Simulation summary

| Compound | Case | Theory | Remark | Result |
|---|---|---|---|---|
| am-HfO2 with a surface OH concentration of 6.7 per nm² | surface Hf atom (bonded to 6 O, and to S of the adsorbate; 3.3 Å below the adsorbate-free surface's top heavy atom) beside intact adsorbed HexSH, adsorption density 0.84 nm⁻² | r²SCAN ΔSCF on r²SCAN+rVV10 geometries | its lab check passed, but had no case like this; one small patch, and a learned potential made the glass; less sure for a transition metal in a compound | Hf 4f7/2 CLS relative to the substrate component 0.18 eV; Hf 4f7/2 XPS shift due to initial-state effects, measured from the substrate's own peak 0.16 eV; final-state relaxation term in BE(Hf 4f7/2) − BE(substrate Hf 4f7/2) 0.02 eV |
| SiO2(101) (α-cristobalite, single SiOH: 4.9 nm⁻²) | Hf atom (in Cl2H2HfN; bonded to N and 2 Cl, and to 2 O of the surface) of the adsorbed product of the step O-HfCl3* + NH3 → O-HfCl2(NH2)* + HCl (earlier: HfCl4 binds at O-H and loses Cl as HCl), adsorption density 0.61 nm⁻² | PBEsol ΔSCF on r²SCAN+rVV10 geometries | not checked against measurements; the product may have lower forms; less sure for a transition metal in a compound | Hf 4f7/2 chemical shift referenced to the hafnium atom bonded to 4 Cl in the free HfCl4 molecule -1.29 eV |